DFT results

r2SCAN+rVV10 run on Cs6KBi3F20(311) [Fmm2] (remark: may be polar) finished: surface energy = 0.23 J/m2
DFT (PBEsol) run on CeHf6N9(0001) [R-3] finished: surface energy = 0.91 J/m2
DFT (r2SCAN) run on TaPtSi [Pnma], (210) surface finished: surface energy = 1.84 J/m2
DFT (r2SCAN) run on Mg2FeIr5B2 [P4/mbm], (310) surface finished: surface energy = 2.37 J/m2
r2SCAN+rVV10 run on W2SiS6(102) [P2] finished: surface energy = 0.66 J/m2
DFT (r2SCAN) run on Y8ZrN11(001) [P4/mmm] finished: surface energy = 0.28 J/m2
r2SCAN+rVV10 run on Li16Zn8Al16Se37S2(010) [P1] finished: surface energy = 0.65 J/m2
DFT (PBEsol) run on Zn2Ta3O5N3(010) [Cmc2_1] finished: surface energy = 0.73 J/m2
DFT (r2SCAN) run on HgSiS3 [Pnma], (100) surface (remark: perhaps lowered by a distortion) finished: surface energy = 0.26 J/m2
DFT (r2SCAN) run on Cu17AlP9 [I-4m2], (411) surface finished: surface energy = 0.84 J/m2
DFT (r2SCAN) run on ordered Ta0.8Nb0.2Re(011) [Pm] finished: surface energy = 3.10 J/m2
DFT (r2SCAN) run on CsNbTeO6(100) [Imma] (remark: may be polar) finished: surface energy = 1.11 J/m2
DFT (r2SCAN) run on TiSn3O8(110) [Cmmm] finished: surface energy = 1.32 J/m2
DFT (r2SCAN) run on Re3CoB3(131) [Cmcm], spin polarisation off finished: surface energy = 2.31 J/m2
DFT (r2SCAN) run on LaPt4Hg(10-11) [P6_3mc] finished: surface energy = 1.33 J/m2
DFT (r2SCAN) run on Gd2W4O15(011) [P2_1/c] finished: surface energy = 0.57 J/m2